DFT (PBEsol) gives the (311) surface of Pd (Fm-3m) (10.5 Å film) a specific surface energy of 1.99 J/m². Experimentally, Pd (fcc, Fm-3m) has a mean surface energy of 2.1 J/m².